First-principles data

InGaZnO4 (amorphous, low density, 4.75 g/cm³), In atom (with a share of the trapped electrons; neighbours O at 2.12 and 2.19 Å; nearest metal In at 3.39 Å; 3.6 Å from the defect) at interstitial H (charge -1; as a hydroxyl; nearest metals Zn at 2.5 Å, In at 2.7 Å, In at 2.7 Å, Ga at 2.9 Å and Ga at 3.6 Å) by r2SCAN ΔSCF (remark: not checked against measurements; a learned potential made the glass; it may ionize in a larger cell; metals trap two of the electrons, and in HSE06 such forms are almost never as stable as charge +1; without the cell's charged background, about 0.2 eV higher per unit of positive charge) → core-electron binding energy shift ΔCEBE of In 3d from the In mean in the defect-free film -0.84 eV